First-principles data

Calculations on Ba8RhAg2 [C2/m] with r2SCAN+rVV10 yield a ρλ along the worst axis of 75.0 ×10⁻¹⁶ Ω m² and a spin polarization P of the electric current of 10 %.
With r2SCAN+rVV10 shifted to the HSE06 gap, we obtain for CsK4Br5 [Immm] a long-wavelength refractive index of 1.61, an electronic dielectric constant of 2.61, a refractive index at 589 nm of 1.64, a Δn (long-wavelength limit) of 0.003, a birefringence (λ = 589 nm) of 0.004 and a constringence of 38.
Calculations on ScHf2B6 [P6/mmm] with r2SCAN meta-GGA yield a ρλ along the worst axis of 16.4 ×10⁻¹⁶ Ω m².
Calculations on 8H perovskite NaBa4Ru3O12 with r2SCAN shifted to the HSE06 gap yield a long-wavelength refractive index of 2.41, an electronic dielectric constant of 5.81, a refractive index at 589 nm of 2.75, a Δn (long-wavelength limit) of 0.090, a birefringence (λ = 589 nm) of 0.231 and an absorption threshold for vertical transitions at α = 1 μm⁻¹ of 2.32 eV.